DFT results

r2SCAN+rVV10 predicts that the (111) face of tetragonal Cu₃Be₃AlSiTe₈ [P4̄] (remark: may be polar) has a specific surface energy of 0.64 J m-2. DFT-r2SCAN gives tetragonal MgPt₄Ga [I4/mmm] a bulk modulus B0 of 199 GPa. DFT-r2SCAN gives tetragonal MnGa₃ [P4₂/mnm] a theoretical density of 6.61 g cm⁻³, a decomposition energy ΔEd (compound minus competing phases) of 66 meV per atom, a cohesive energy of 3.03 eV per atom and an electronic DOS g(EF) of 0.14 per eV per atom. DFT-r2SCAN gives CoIrP [F-43m] a bulk modulus B0 of 270 GPa. the study of doping limits (r2SCAN, against HSE06's band edges) predicts that hexagonal CsSmS₂ [P6₃/mmc] has a p-type pinning energy relative to the VBM of 0.00 eV and an n-type pinning energy below the CBM of -0.89 eV. DFT-PBEsol gives hexagonal Hf₇Al₃B₂₀ [P6/mmm] a theoretical density of 9.12 g cm⁻³, a decomposition energy ΔEd (compound minus competing phases) of 54 meV per atom and an electronic DOS g(EF) of 0.14 per eV per atom. r2SCAN+rVV10 predicts that monoclinic CdZn₂Be₂S₅ [P2₁] has a shear elastic modulus of 39 GPa and a Young's modulus of 102 GPa. DFT-r2SCAN gives Hf4ON [P21/c] a theoretical density of 13.49 g cm⁻³, a decomposition energy ΔEd (compound minus competing phases) of 41 meV per atom, a cohesive energy of 7.13 eV per atom and an electronic DOS g(EF) of 0.43 per eV per atom. the study of doping limits (r2SCAN+rVV10, against HSE06's band edges) gives Ba2Bi3SbO12 [P-31m] an n-type pinning energy below the CBM of -0.42 eV. DFT-r2SCAN gives the (100) face of orthorhombic Y₃CBi [Cmmm] a specific surface energy of 0.91 J m-2. r2SCAN+rVV10 gives IrSb2 [Pa-3] a shear elastic modulus of 28 GPa and a Young's modulus of 79 GPa. DFT-r2SCAN predicts that triclinic Mg₅Sb₄O₁₅ [P1] has a formation energy per atom of -2.15 eV per atom. DFT-r2SCAN predicts that BaSi5PN9 [Cm] has a r2SCAN electronic dielectric constant of 4.20. DFT-r2SCAN predicts that tetragonal Co₂TaGe [I4/mmm] has a formation energy per atom of -0.18 eV per atom. DFT-r2SCAN gives tetragonal Ba₂AgNb₃O₁₀ [I4̄m2] a shear elastic modulus of 34 GPa and a Young's modulus of 91 GPa. DFT-r2SCAN predicts that trigonal YCu₃P₂ [P3̄m1] has a shear elastic modulus of 28 GPa and a Young's modulus of 78 GPa. r2SCAN+U gives Li2FeO2 [Immm] a bulk modulus B0 of 95 GPa. r2SCAN+rVV10 predicts that a neutral Te vacancy in Bi2Mg10Te7 [Imm2] (Te-rich) has a defect formation enthalpy ΔHf of 3.87 eV. DFT-r2SCAN gives the (10-14) surface of CoV3N4 [P63/mmc] a specific surface energy of 2.66 J m-2. DFT-HSE06 predicts that Ag10Ru(PO4)4F [C2] has a calculated lowest direct bandgap of 2.10 eV. r2SCAN+rVV10 gives monoclinic PtTe₄ [P2/m] a formation energy per atom of -0.16 eV per atom. G0W0 with the Bethe-Salpeter equation (from r2SCAN) gives monoclinic Sr₂Si₃O₈ [P2₁/c] a calculated optical energy gap from BSE on top of G0W0 of 6.96 eV, an energy of the lowest-lying direct excitonic state at the G₀W₀+BSE level of 6.96 eV and a calculated Eb of the optical-gap exciton of 0.80 eV. G0W0 with spin-orbit coupling predicts that Tl6Cd2Br3Cl7 [Pm] has a calculated energy band gap of 3.74 eV. r2SCAN+rVV10 gives the (100) face of monoclinic Ba₂H₃(OH) [P2₁/m] an ionisation energy of 4.38 eV.